Simulation summary

V₂NbWO₈ (Imm2) / DFT-PBEsol / formation energy per atom -2.39 eV atom⁻¹
ordered Ga₀.₃₇₅Al₀.₆₂₅As (Cm) / DFT-PBEsol (remark: doubtful: it includes the strain energy of another functional's geometry) / formation energy per atom -0.38 eV atom⁻¹
Ag4Mg2Ge2Te5S3 (P1) / DFT-PBEsol / formation energy per atom -0.31 eV atom⁻¹
ordered InAs₀.₇₅P₀.₂₅ (P4̄3m) / DFT-PBE / formation energy per atom -0.25 eV atom⁻¹
ordered Co₂Hf₀.₅Zr₀.₅Si₁.₅Ge₀.₅ (Amm2) / DFT-PBE / formation energy per atom -0.70 eV atom⁻¹
In2TeSe (Cm) / PBE+D3(BJ) / formation energy per atom -0.36 eV atom⁻¹
Zr₄CN₃ (Pm3̄m) / DFT-PBE / formation energy per atom -1.56 eV atom⁻¹
TiNb₃C₂N₂ (P3m1) / DFT-PBEsol (remark: doubtful: it includes the strain energy of another functional's geometry) / formation energy per atom -0.81 eV atom⁻¹
Li3Cd (Fm-3m) / DFT (LDA) / formation energy per atom -0.19 eV atom⁻¹
Pd4SiGe3 (Pm) / DFT-PBEsol / formation energy per atom -0.54 eV atom⁻¹
MgZnSiO₄ (Imma) / DFT-PBEsol / formation energy per atom -2.45 eV atom⁻¹
ordered Ta₀.₆Nb₀.₄C (C2/m) / SevenNet-l3i5 (machine-learned potential) / formation energy per atom -0.59 eV atom⁻¹